Simulation summary

| Formula | Symmetry | Case | Method | Remark | Result |
|---|---|---|---|---|---|
| clean TiN(100) surface | - | reaction WCl5 → WCl4* + Cl* at a full inhibitor layer of acetic acid (bound by AcOH → C2H3O2* + ½ H2; 5.6 per nm²), 1.78 nm² cell | r²SCAN+rVV10 | - | qB(reacting Ti, TS) from Bader charge analysis 2.05 e; qB(reacting W, TS) from Bader charge analysis 1.94 e; qB(reacting Cl, TS) from Bader charge analysis -0.69 e |
| nitrogen-doped polar orthorhombic Hf₀.₅Zr₀.₅O₂ (space group Pca2_1), N on 6.25% of anion sites, compensating V_O on 3.12% of O sites | - | stress-free, one quasi-random Hf16Zr16O58N4 cell, lowest unconstrained path found for polarization reversal in 32 formula units | LDA | not checked against measurements | energy barrier for polarization reversal 46.8 meV per formula unit |
| a-SiO₂ with an OH site density of 4.1 sites/nm² | - | reaction O-H* + CoCp2 → O-Co(C5H5)* + CpH (CoCp2 = bis(cyclopentadienyl)cobalt) at a full inhibitor layer of acetic acid (bound by AcOH + OH* → C2H3O2* + H2O; 3.4 per nm²), less one molecule per cell,, 1.45 nm² cell, gas at 10 Pa | transition-state theory on HSE06-D3(BJ)//r²SCAN+rVV10 | not checked against measurements; its electronic state is in doubt; one patch of a glass that a learned potential made; the slab has a lower form; with estimated vibrations | log10 of the net rate per site in s⁻¹ at 150 °C, for this reaction in the absence of competing ones -12.0; log10 of the net rate per site in s⁻¹ at 250 °C, for this reaction in the absence of competing ones -9.9; log10 of the net rate per site in s⁻¹ at 350 °C, for this reaction in the absence of competing ones -8.4 |
| F/a-Al₂O₃ at 7.2 F atoms nm⁻² | - | Ti atom (bonded to 4 Cl, and to O of the surface) of intact adsorbed TiCl4, coverage 0.90 per nm² | r²SCAN ΔSCF on r²SCAN+rVV10 geometries | its lab check passed, but had no case like this; one small patch, and a learned potential made the glass; the surface is metastable, as it has a lower form; partly dissociated, with a bond stretched by over 18%; its calibration, in a metal, may not carry over; a bond of the surface opens; less sure, as electrons probably drifted into a level that the hole pulls down; less sure for a transition metal in a compound | Ti 2p3/2 binding energy (referenced to the vacuum level of the adsorbate-free surface, calibrated to one measured line) 464.27 eV |
| free-standing (111) slab of monoclinic (P21/c) HfO₂ with 5 cation layers | - | with 4 H2O taken up on each face per 49 Å² cell | r²SCAN on r²SCAN+rVV10 geometries | not checked against measurements; sensitive to the arrangement of H | magnitude of the vacuum-level step across the film 0.00 eV |
| diamond cubic silicon | Fd3̄m, #227 | interstitial Si adjacent to Ge on a lattice site, charge +2, C2v symmetry, atom: the defect's Si, with 9 Si and 1 Ge as neighbours | HSE06 at r²SCAN's lattice | - | largest wavenumber from the one-atom partial Hessian (rest of the 64-site supercell frozen, one k-point) 240 1/cm |
| Y-substituted polar orthorhombic ZrO₂ with Y on 6.25% of cation sites and 1.56% of the O sites vacant to compensate it | - | (001) film at -2% biaxial strain, one quasi-random Zr30Y2O63 cell, uniform polarization reversal with oxygen crossing the cation planes, through Pbcm | r²SCAN+rVV10 | - | average relative displacement of anions and cations on polarization reversal 0.710 angstrom; path-averaged dynamical charge of the anion -1.96 e |
| a free-standing (001) film of 6 cation layers cut from anatase (I41/amd) TiO2 | - | 2×2 cell, with 6 H2O taken up on each face per 57 Å² cell | r²SCAN+rVV10 | not checked against measurements; some molecules are loosely bound and turn easily; sensitive to the arrangement of H; the k-mesh can miss a band edge | electron affinity (EA) from the bulk conduction band minimum, higher-vacuum-level face 3.79 eV; EA (bulk band edge, lower-vacuum-level surface) 3.72 eV |
| Al at the coincidence interface of Cu(111) with N-terminated WC-type TaN(0001) | - | substituting for Cu 0.8 Å from the interface plane, one solute atom per 0.66 nm², matched at 4:3 surface cells, rotated by 30°, TaN strained by -0.6% and -0.6% | r2SCAN | not checked against measurements; an idealized interface, with no sites tried inside the TaN | impurity segregation energy with respect to the substitutional position in bulk Cu (negative = attractive) -0.68 eV |
| Ti(N(CH₃)₂)2Cl₂* + AlH₃* → Ti(N(CH₃)₂)2Cl* + AlH₃Cl* on the Al-terminated γ-TiAl(110) surface | - | - | RPBE//rev-vdW-DF2 | further bonds break past the saddle | energy barrier measured from the isolated adsorbed reactants 0.95 eV |
| the gas-phase dissociative ionization e⁻ + Sn(OH)(OiPr) → Sn(OiPr)⁺ + OH + 2 e⁻ | - | - | CCSD(T)//ωB97X-D3(BJ) | not checked against measurements | reaction threshold energy from thermochemistry at 0 K 10.44 eV |
| bixbyite In2O3 | Ia-3 | Sn on In's site, S6-symmetric In site, charge +1, no free-carrier scattering, 1e20 defects/cm³ | HSE06 (partly with r²SCAN force constants) + T-matrix and Boltzmann transport | the same calculation in r2SCAN missed its lab check on dopants that give free carriers | LTC at room temperature with the defect modelled solely by its mass difference ΔM 12.8 W/m-K |